Within r2SCAN meta-GGA, Mn3NbHf2 [Amm2, #38] is found to have a D(EF) with spin-orbit interaction of 0.88 per eV per atom and an E_coh with spin-orbit coupling of 4.78 eV per atom.
TcAgCl4 [P-1, #2] was studied in r2SCAN+rVV10 shifted to the HSE06 gap, where its n (λ = 589 nm, E at 30° to b) equals 2.38, its n (λ = 589 nm, E at 62° to b) equals 2.46 and its refractive index at 589 nm in a direction 16° from the a axis equals 2.55.
Zr4CaN6 [Cmcm, #63] was studied in r2SCAN meta-GGA, where its shear elastic modulus equals 105 GPa, its elastic modulus (E) equals 264 GPa, its Poisson ratio (ν) equals 0.26, its calculated density equals 5.67 g/cm³, its bulk modulus of elasticity equals 183 GPa and its A^U equals 0.52.
BaIn2As2 [P21/m] was studied in r2SCAN+rVV10, where its conduction-band effective mass equals 0.20 m_0.